Calculated properties

Within a search for surface states (r2SCAN+rVV10), the cadmium aluminum telluride CdAl2Te4 in Pmn21, orthorhombic is found to have a calculated total extent of surface states into the band gap of 0.02 eV, a calculated band gap narrowing due to occupied surface states of 0.00 eV and a calculated band gap narrowing due to unoccupied surface states of 0.02 eV.
Within a search for surface states (r2SCAN+rVV10), the strontium lead selenide Sr3PbSe4 in Pm-3m, cubic is found to have a calculated total extent of surface states into the band gap of 0.42 eV, a calculated band gap narrowing due to occupied surface states of 0.42 eV and a calculated band gap narrowing due to unoccupied surface states of 0.00 eV.
Within a search for surface states (r2SCAN+rVV10), the magnesium zinc telluride MgZnTe2 in P-4m2, tetragonal (remark: may differ on a face or cut of like energy) is found to have a calculated total extent of surface states into the band gap of 0.00 eV, a calculated band gap narrowing due to occupied surface states of 0.00 eV and a calculated band gap narrowing due to unoccupied surface states of 0.00 eV.
ZrTe3O8 in Ia-3 was studied in a search for surface states (r2SCAN) (remark: may differ on a face or cut of like energy; a learned potential puts a cut that couldn't be used 0.10 J/m² lower; the crystal distorts in a learned potential), where its calculated total extent of surface states into the band gap equals 1.00 eV, its calculated band gap narrowing due to occupied surface states equals 0.73 eV and its calculated band gap narrowing due to unoccupied surface states equals 0.26 eV.
Within a search for surface states (r2SCAN+rVV10), the calcium lead selenide Ca3Pb4Se7 in R3, rhombohedral is found to have a calculated total extent of surface states into the band gap of 0.00 eV, a calculated band gap narrowing due to occupied surface states of 0.00 eV and a calculated band gap narrowing due to unoccupied surface states of 0.00 eV.
the magnesium beryllium telluride MgBeTe2 in Pna21, orthorhombic was studied in a search for surface states (r2SCAN) (remark: may differ on a face or cut of like energy), where its calculated total extent of surface states into the band gap equals 0.02 eV, its calculated band gap narrowing due to occupied surface states equals 0.00 eV and its calculated band gap narrowing due to unoccupied surface states equals 0.02 eV.
the cadmium zinc beryllium telluride CdZnBe2Te4 in I-4, tetragonal was studied in a search for surface states (r2SCAN+rVV10), where its calculated total extent of surface states into the band gap equals 0.10 eV, its calculated band gap narrowing due to occupied surface states equals 0.00 eV and its calculated band gap narrowing due to unoccupied surface states equals 0.10 eV.
AgZnBeAlTe4 in I-4, tetragonal was studied in a search for surface states (r2SCAN+rVV10) (remark: may differ on a face or cut of like energy), where its calculated total extent of surface states into the band gap equals 0.21 eV, its calculated band gap narrowing due to occupied surface states equals 0.05 eV and its calculated band gap narrowing due to unoccupied surface states equals 0.16 eV.